Calculated properties

Within DFT-PBEsol, TiNbO₄ [No. 65] is found to have an average volume per atom of 11 A^3/atom. Na₂CaGeCl₆ [No. 146] was studied in DFT (LDA), where its average volume per atom equals 24 A^3/atom.